Computed values

gallium(III) phosphide [P-6m2] by HSE (remark: doubtful: it includes the strain energy of another functional's geometry) → ΔE relative to the ZB phase 664.3 meV per atom
SiGe [P-6m2] by GFN1-xTB (tight binding) → ΔE relative to the ZB phase 6.76 meV per atom